bare wurtzite ZnO(10-10), ordered monolayer of the sulfonic acid C8H18O3S (R-SO3H → RSO3* + H*, R = octyl, H* on a surface anion), surface density 3.98 molecules per nm², 2 in each cell; optB88-vdW on rev-vdW-DF2 geometries (remark: not checked against measurements); monolayer formation energy per molecule from the uncoated substrate and the vapor (negative values favorable) -3.53 eV
α-cristobalite SiO2(101) with 4.9 single silanols per nm², band of the C-C stretch of CH2 bonded to C and Si (mixed with the C-C stretch of CH3 bonded to C; one mode per cell) at the reacting site after the step O-H* + Si(nPr)(OMe)3 → O-Si(nPr)(OMe)2* + MeOH, 1.6 nm² cell; rev-vdW-DF2 (remark: the product may have lower forms); average length of the bonds undergoing the stretching vibration 1.542 Å
3.0×10²¹ cm⁻³ O-doped SiC (polytype 4H, P63mc, Si-site dopant fraction 6.25%), periodic neutral impurity centers of C_1h symmetry, pseudo-cubic site with a first shell of 4 C, pristine r2SCAN lattice vectors, non-SOC calculation; HSE06 on r²SCAN geometries (remark: not checked against measurements; the structure may be peculiar to so small a cell; another form is close in energy, and other methods may prefer it); scattering potential of the dopant for conduction electrons (product of cell volume and r.m.s. matrix element, wave vector change 1.18 Å⁻¹, 0.00 eV from the band edge) 35 eV Å³
amorphous In-Ga mixed oxide with a molar In-to-Ga ratio of 1:5, O atom (neighbours Ga at 1.86 Å (which has 4 O), Ga at 1.88 Å (5 O), Ga at 2.20 Å (5 O)), undefected host, quenched structure no. 8, broadening width 1 eV, energies corrected to reproduce the experimental peak in ZnO; r²SCAN with half a core hole (remark: not checked against measurements; a learned potential made the glass); oxygen K-edge photoabsorption cross section at peak 1 of 3 1.58 Mb; σ_peak (O K-edge, 2nd of 3 peaks) 0.92 Mb; O K-edge absorption cross section at the 3rd of 3 peaks 0.57 Mb
CHC(O)CCHCHC* → CCHCHCCO* + CH* on Pt(111); optB88-vdW//rev-vdW-DF2 (remark: not checked against measurements); reaction energy for separately adsorbed reactants and products -0.65 eV
alpha-Al2O3 (R-3c), Tc on Al's site, net spin 2 μB at charge 0 and 1 μB at charge -1; DFT-HSE06; (0/-1) charge transition level above the VBM 5.46 eV; (0/-1) charge transition level below the CBM 2.65 eV
the aqueous cleavage of the Si-O bond of Si(OH)F2-OH by water, 3 further explicit waters, in pure water, associative path; PBE0-D3(BJ)/SMD//B3LYP-D4 (remark: this method missed its lab check; the change with temperature is unreliable); log10 of the per-bond transition state theory rate in s⁻¹ at 80 °C in pure H2O 7.2; log10 of the per-bond transition state theory rate in s⁻¹ at 160 °C in pure H2O 6.8
Ge(111):H (1 H per top Ge), etch step (*Ge)3Ge(CH3) + H2O(g) → (*Ge)2Ge(CH3)(OH) + *GeH (H2O breaking the Ge-Ge back bond), periodic slab with a lateral area of 1.25 nm²; HSE06-D3(BJ)//r²SCAN+rVV10 with a ωB97M-V cluster correction (remark: not checked against measurements); E_ads of the reactant (negative if bound) -0.11 eV; E_rxn (product minus isolated reactants) 0.99 eV
(01-12) surface of InF3, ligand transfer F* + GaCl3 → Cl* + GaFCl2, which hands Cl to a top In atom (originally bonded to 6 F), lateral cell area of 1.17 nm²; ωB97M-V//r²SCAN+rVV10 (remark: not checked against measurements); reactant adsorption energy before reaction (negative means binding) -1.71 eV; energy change of reaction, separated reactants to products after desorption 0.03 eV; E(adsorbed products) − E(separated reactants) -1.11 eV; product desorption energy 1.14 eV
amorphous Ga-Zn mixed oxide with a molar Ga-to-Zn ratio of 1:1, Zn atom (bonded to 4 O; 2.11 Å from the defect) at an O vacancy with one H 4.0 Å away (charge -1; as H on metal; the missing O was bonded to 2 Ga and 2 Zn; the metals nearest to the vacant site are Ga at 1.3 Å, Zn at 1.8 Å, Zn at 2.1 Å, Zn at 3.2 Å and Zn at 3.4 Å); DFT-r2SCAN (remark: not checked against measurements; a learned potential made the glass; metals trap two of the electrons; without the cell's charged background, about 0.2 eV higher per unit of positive charge; with the core hole its sign may differ); initial-state Zn 1s core-level binding energy shift relative to the Zn average in the defect-free film -0.06 eV; defect-induced initial-state shift in the Zn 1s binding energy of the same atom 0.09 eV
an extra B atom in amorphous Al60Ti40, in one cell, at the highest saddle of the easiest endless path, with nearby atoms Al 2.13, Al 2.18, Ti 2.23, Ti 2.46, Ti 2.55, Ti 2.58 Å away, without zero-point energy; PBEsol on rescaled r²SCAN geometries (remark: not checked against measurements; a learned potential made the glass); permeation activation energy per atom, from α-rhombohedral B 1.29 eV
SiH3N(CH3)2(ads) → N(CH3)2(ads) + SiH3(ads) on TaSi2(10-12) (Si termination, F precoverage 15.7 nm⁻²), simulation cell of 1.53 nm² in the surface plane; RPBE//rev-vdW-DF2 (remark: the surface itself rearranges; the layer rearranges into a lower form than its reference; it may split as it lands; the layer has a lower arrangement that the search missed; the barrier may be too high, as the path starts above the reactants' lowest state; counts from the reactant's rearranged layer; the top may be too high, as its layer is in a higher form than the reactant's; the search may have missed a lower arrangement of the layer; may include a further rebuilding of the surface; only an estimate, as no saddle converged); E_a from the adsorbed reactant 2.90 eV
freestanding HfO2 membrane with (011) faces and 8 cation layers, derived from the polar oIII polymorph (Pca2_1), polar axis ∥ c, 1×2 cell (74 Å²), F⁻ added on the (+) face and O→F substitution on the (−) face, 3 each per cell; r²SCAN+rVV10 (remark: not checked against measurements; includes the effect of the field from its faces' net charge; the bare film is only metastable; it may have no barrier to the lower form; only metastable); energy of reaction of HF with the clean slab to give surface charges and H2O, per charge pair (negative if downhill) -3.530 eV
La2Si2O7 (amorphous), reaction La-O + HCl → La-Cl + H-O of one molecule with one La-O bond, product configuration, at one 2.43 Å La–O bond chosen for a low transition state, attacked La bonded to 9 O, leaving O bonded to 1 Si and 2 La at 103° and 110° to it; r²SCAN+rVV10 (remark: a learned potential made the glass; other bonds change too; the molecule falls apart with no barrier; the attacked bond doesn't fully break); interatomic distance from the attacked La center to the leaving-group O 2.68 Å; La–Cl_mol distance at the attacked La 3.22 Å; separation of the migrating hydrogen from the molecule-derived chlorine 2.33 Å; d(O_leaving–H_transferred) 0.98 Å
cubic Al2 Sc1 (Fd-3m), free-standing (110) slab, 1.69 nm thick,, 13 atomic planes, top and bottom surfaces terminated by aluminum; PBEsol on rescaled r²SCAN geometries (remark: this method missed its lab check on elements' work functions); workfunction ϕ 4.36 eV
borophosphosilicate glass with three B and two P to 14 Si (modelled as Si28B6P4O75), reaction P-O + H2S → P-SH + H-O of one molecule with one P-O bond, at one 1.57 Å bond picked for a low transition state and for a low product, with the attacked P bonded to 4 O, and the leaving O to 1 P and 1 Si at an angle of 151° to the bond; rev-vdW-DF2 on r²SCAN+rVV10 geometries (remark: not checked against measurements; the glass is a bond-switching model); energy of the unreacted molecule adjacent to the bond vs. the isolated molecule and guest-free glass -0.27 eV